First-principles data

- CsKUBr6 (space group F-43m), +1.5% biaxial strain parallel to (111): HSE03 (remark: doubtful: the cells may be in different spin or electronic states, so their differences needn't come from the stated change) largest spin moment on one atom 2.043 μB
- Cu4Ni2SiGeO10 (space group Cm), [001] axis strained uniaxially by +0.75%: PET-OMat-S (machine-learned potential) volume 11.9 Å³/atom
- BaLuTe2F (space group P4/mmm): WC bulk modulus 54 GPa
- Fe3Au8 (space group C2/m), magnetic moments reversed on every other (010) plane: mBEEF (remark: doubtful: it includes the strain energy of another functional's geometry) energy relative to the ferromagnetic start 54.87 meV per Fe atom
- As6S2Te7 (space group C2/m): rev-vdW-DF2 (remark: doubtful: the gap is so narrow that the bands may be crossed or inverted) computed smallest direct gap 0.116 eV
- MgPd5Al4 (space group P4/mmm): PBEsol density of states within about 0.2 eV of the Fermi level 0.340 states/eV per atom
- La3Cu2Ge4 (space group C2/m), [100] axis strained uniaxially by -1.2%: MACE-MPA-0 (machine-learned potential) volume 22.7 Å³/atom
- Fe6CoPt2Ni (space group P4mm): TM (remark: doubtful: it includes the strain energy of another functional's geometry) formation energy -0.08 eV/atom